* β-Si3N4(0001) (NH2: 6.0 nm⁻², NH: 6.0 nm⁻²), band of the antisymmetric Si-N stretch of N bonded to Hf and two Si (one mode per cell) at the reacting site before the step N-HfCl3* + NH3 → N-HfCl2(NH2)* + HCl (earlier: HfCl4 binds at N-H and loses Cl as HCl), computational cell 1.5 nm² in area: r2SCAN+rVV10 (remark: such values missed their lab check in r2SCAN+rVV10) harmonic frequency 1045 1/cm, harmonic frequency ω of the deuterated analog (D for H) 1046 1/cm